formula; space group; case; theory; bulk modulus K [GPa]
BaAg2HfSe3S; P1; -; r²SCAN; 33
Al3AsSb2; P-3m1; -; PBEsol; 74
AgIn3Ga2S4Se4; P-4; -; PET-OMat-S (machine-learned potential); 30
ordered GaAs0.8Sb0.2; I-4m2; -; GFN1-xTB (tight binding); 56
Hg4SnPb3S4; P3m1; -; PBEsol; 30
BaYTe2F; P4/mmm; -; PBEsol; 50
LuSc2InN4; I4/mmm; -; PET-OMAD-S (machine-learned potential); 188
Ba2AgSb; R3m; -; LDA; 25
W2Al; I4/mcm; -; r²SCAN; 247
ordered Sr0.5Ca0.5Al; Amm2; -; PBEsol; 31
laurite (RuS2); -; P = 6 GPa; PET-OMAD-S (machine-learned potential); 210
CeNI; P4/nmm; -; rVV10; 39